DFT results

compound	symmetry	case	method	remark	result	experiment
alpha-N4Si3	P31c, trigonal	Ir substituting for Si, Wyckoff 6c, CN = 4 (N), d_avg = 1.74 Å	G0W0@r2SCAN + r2SCAN relaxation energies	spin-orbit coupling matters here, and is left out; less sure for a partly filled d or f shell; a charge may not be stable; the host's gap may be too narrow; not converged with the cell's size; not checked against measurements	transition level above valence band (-1/-2) 4.55 eV	-
interstitial O in amorphous In-Ga oxide (In:Ga = 1:2)	-	at a site where it rests at charge 0 as a peroxide ion, with O bonded to Ga at 1.90 Å, Ga at 2.05 Å, and O bonded to Ga at 1.97 Å, Ga at 2.01 Å	r2SCAN	a learned potential made the glass; not checked against measurements, and a related check on crystals missed; one site in one model; includes a lasting rearrangement of the glass	transition level above valence band (0/-2) 0.86 eV	-
substitutional Ge on the S site in freestanding 2H-WS2 monolayer	-	-	r2SCAN+rVV10	such values missed their lab check	transition level above valence band (-1/-2) 2.17 eV; transition level below conduction band (-1/-2) -0.20 eV; transition level relative to the vacuum level (-1/-2) -3.78 eV	-
substitutional N on the Se site in freestanding 2H-WSe2 monolayer	-	-	rev-vdW-DF2	such values missed their lab check	transition level above valence band (+1/0) -0.27 eV; transition level below conduction band (+1/0) 1.87 eV; transition level relative to the vacuum level (+1/0) -5.58 eV; transition level above valence band (0/-1) 0.64 eV; transition level below conduction band (0/-1) 0.96 eV; transition level relative to the vacuum level (0/-1) -4.67 eV	-
monoclinic HfO2	P21/c	interstitial C, net spin 1 μB at charge -1 and 0 μB at charge -2, in a metastable form at charge -1	DD-r2SCAN	one charge is never the lowest (negative U)	transition level above valence band (-1/-2) 3.90 eV; transition level below conduction band (-1/-2) 2.68 eV	-
Ag substitutional at the Sn site of freestanding single-layer SnO	-	-	r2SCAN+rVV10+SOC	an unsure charge correction; such values missed their lab check	transition level above valence band (+2/+1) -0.95 eV; transition level below conduction band (+2/+1) 4.36 eV; transition level relative to the vacuum level (+2/+1) -6.81 eV	-
a-InGaZnO4 with interstitial O	-	at a site where it rests at charge 0 as a peroxide ion, with O bonded to In at 2.12 Å, In at 2.16 Å, and O bonded to In at 2.11 Å	HSE06	a learned potential made the glass; not checked against measurements, and a related check on crystals missed; one site in one model	transition level above valence band (0/-2) 1.49 eV	-
vacancy of Se beside a vacancy of Se in free-standing monolayer PdSe2 (pentagonal)	-	-	r2SCAN+rVV10+SOC	such values missed their lab check	transition level above valence band (+1/0) 0.06 eV; transition level below conduction band (+1/0) 1.54 eV; transition level relative to the vacuum level (+1/0) -5.54 eV; transition level above valence band (0/-1) 1.31 eV; transition level below conduction band (0/-1) 0.29 eV; transition level relative to the vacuum level (0/-1) -4.29 eV	-
sapphire (Al2O3)	-	Ir substituting for Al, net magnetization 1 μB (q = +1), 0 μB (q = 0)	r2SCAN	this method missed its lab check	transition level above valence band (+1/0) 1.77 eV; transition level below conduction band (+1/0) 5.38 eV	-
interstitial Ge in fluorinated silica glass (SiOF) containing 7% F	-	averaged over the lowest-energy site in each cell	HSE06 on r2SCAN geometries	not checked against measurements; the glass is a bond-switching model	transition level above valence band (+2/+1) 2.93 eV; transition level above valence band (+1/0) 4.20 eV	-
2H-MoSe2	-	Ga substituting for Mo	HSE06	not checked against measurements	transition level above valence band (0/-1) 0.53 eV; transition level below conduction band (0/-1) 0.89 eV; transition level above valence band (-1/-2) 0.98 eV; transition level below conduction band (-1/-2) 0.44 eV	-
cristobalite-like GeSe2	I-42d, tetragonal	Hf substituting for Ge	DD-RSH-CAM	spin-orbit coupling matters here, and is left out; less sure for a partly filled d or f shell; a charge may not be stable	transition level above valence band (+2/0) 0.09 eV; transition level below conduction band (+2/0) 2.79 eV	-
single W atom adsorbed on the S side of free-standing 2H Janus WSSe monolayer	-	-	r2SCAN+rVV10+SOC	the same atoms are lower as another defect; such values missed their lab check	transition level above valence band (-1/-2) 2.13 eV; transition level below conduction band (-1/-2) -0.55 eV; transition level relative to the vacuum level (-1/-2) -3.30 eV	-
2H-MoS2	-	P substituting for S	r2SCAN+rVV10 with HSE06 band edges + a hydrogenic model with r2SCAN's band mass	this method missed its lab check	transition level above valence band (0/-1) 0.09 eV; transition level below conduction band (0/-1) 1.39 eV	-
wurtzite AlN	P63mc, hexagonal	Mn substituting for Al	HSE06	less sure for a partly filled d or f shell; the host's gap may be too narrow; this method missed its lab check	transition level above valence band (+2/+1) 0.72 eV; transition level below conduction band (+2/+1) 4.88 eV; transition level above valence band (+1/0) 1.30 eV; transition level below conduction band (+1/0) 4.29 eV; transition level above valence band (0/-1) 2.29 eV; transition level below conduction band (0/-1) 3.31 eV	AlN (P63mc): defect level above the valence band 2.6 eV (for Mn, deep acceptor, photoionization absorption bands)
B-O5Ta2	C2/c, monoclinic	K substituting for Ta	r2SCAN with HSE06 band edges	the host's gap is unsure; the carriers probably lie mostly on the host's atoms	transition level above valence band (+1/-1) 1.56 eV; transition level below conduction band (+1/-1) 3.18 eV	-
substitutional Hf on the Te site in freestanding 2H-MoTe2 monolayer	-	-	r2SCAN+rVV10+SOC	such values missed their lab check	transition level above valence band (+1/0) -0.12 eV; transition level below conduction band (+1/0) 1.16 eV; transition level relative to the vacuum level (+1/0) -5.07 eV	-
monoclinic O2Zr	P21/c, monoclinic	Bi substituting for Zr	HSE06	spin-orbit coupling matters here, and is left out; the host's gap may be too narrow; this method missed its lab check	transition level above valence band (+1/-1) 2.00 eV; transition level below conduction band (+1/-1) 3.27 eV	-
sinoite (N2OSi2)	-	Rh substituting for Si	HSE06	less sure for a partly filled d or f shell; the host's gap may be too narrow	transition level above valence band (+1/0) 1.35 eV; transition level below conduction band (+1/0) 5.24 eV; transition level above valence band (0/-1) 2.76 eV; transition level below conduction band (0/-1) 3.83 eV; transition level above valence band (-1/-2) 4.15 eV; transition level below conduction band (-1/-2) 2.44 eV	-
zinc-blende AlP	F-43m, cubic	Ru substituting for Al	G0W0@r2SCAN + r2SCAN relaxation energies	less sure for a partly filled d or f shell; not converged with the cell's size; not checked against measurements	transition level above valence band (+1/0) 1.38 eV	-
magnesium oxide MgO	Fm-3m, cubic	interstitial N	r2SCAN with HSE06 band edges	a lower state may be missing; the guest may have taken a host atom's site; a charge may not be stable; an unsure finite-size correction; the host's gap may be too narrow	transition level above valence band (-1/-3) 6.43 eV; transition level below conduction band (-1/-3) 0.10 eV	-
alpha-As2Se3	-	B substituting for Se, site 4e (2 × As, mean bond length 2.41 Å)	r2SCAN+rVV10 with HSE06 band edges	a lower state may be missing	transition level above valence band (+1/-1) 0.80 eV; transition level below conduction band (+1/-1) 1.20 eV	-
C	Fd-3m, cubic	As substitutional	r2SCAN with HSE06 band edges	may be too deep; the host's gap may be too narrow; only probably shallow; this method missed its lab check	transition level above valence band (+1/0) 5.03 eV; transition level below conduction band (+1/0) 0.27 eV	-
ZnTe	F-43m	Si on Zn's site	HSE06	spin-orbit coupling matters here, and is left out; a charge may not be stable	transition level above valence band (+2/+1) 0.99 eV; transition level below conduction band (+2/+1) 1.33 eV; transition level above valence band (+1/0) 1.06 eV; transition level below conduction band (+1/0) 1.27 eV	-
diamond cubic Si	Fd-3m, cubic	Pd substitutional	r2SCAN with HSE06 band edges	less sure for a partly filled d or f shell	transition level above valence band (0/-1) 0.95 eV; transition level below conduction band (0/-1) 0.19 eV	Si (Fd-3m): defect level above the valence band 0.34 eV (for Pd, acceptor, atomic configuration uncertain, Hall effect or DLTS), defect level below the conduction band 0.22 eV (single crystal, for Pd, acceptor)
an extra Cd atom in organosilicate glass (SiCOH) with CH2 as a quarter of its bridges	-	mean over cells' lowest sites	PBEsol on r2SCAN geometries	not checked against measurements; the glass is a bond-switching model	transition level above valence band (+2/+1) 0.84 eV; transition level above valence band (+1/0) 1.09 eV	-
tungsten oxide WO3	P21/c, monoclinic	interstitial H	r2SCAN with HSE06 band edges + a hydrogenic model with r2SCAN's band mass	a lower state may be missing; the host's gap is unsure	transition level above valence band (+1/0) 3.09 eV; transition level below conduction band (+1/0) 0.01 eV	-
α-As2Te3	-	H substituting for Te, 4i Wyckoff site, 3 As neighbours, mean distance 2.80 Å	r2SCAN+rVV10 with HSE06 band edges	a lower state may be missing; spin-orbit coupling matters here, and is left out; this method missed its lab check	transition level above valence band (+1/-1) 0.59 eV; transition level below conduction band (+1/-1) 0.17 eV	-
alpha-quartz O2Si	P3221, trigonal	Nb substituting for Si	r2SCAN with HSE06 band edges	less sure for a partly filled d or f shell; the host's gap may be too narrow; this method missed its lab check	transition level above valence band (+1/0) 4.85 eV; transition level below conduction band (+1/0) 2.94 eV	-
Sn_Se in free-standing puckered monolayer SnSe	-	-	r2SCAN+rVV10	one charge is never the lowest in HSE06 (negative U); such values missed their lab check	transition level above valence band (+1/0) 0.19 eV; transition level below conduction band (+1/0) 1.20 eV; transition level relative to the vacuum level (+1/0) -4.46 eV	-
rhombohedral BaO3Ti	-	B substituting for O	HSE06	not converged with the cell's size; a charge may not be stable; the carriers may be the host's own; the host's gap is unsure	transition level above valence band (-2/-3) 3.87 eV; transition level below conduction band (-2/-3) 0.42 eV	-
lead zirconium titanium oxide Pb2ZrTiO6	R3m, rhombohedral	Hf substituting for Ti	DD-RSH-CAM	spin-orbit coupling matters here, and is left out; less sure for a partly filled d or f shell; a charge may not be stable	transition level above valence band (+2/+1) 0.02 eV; transition level below conduction band (+2/+1) 4.36 eV; transition level above valence band (+1/0) 0.13 eV; transition level below conduction band (+1/0) 4.26 eV	-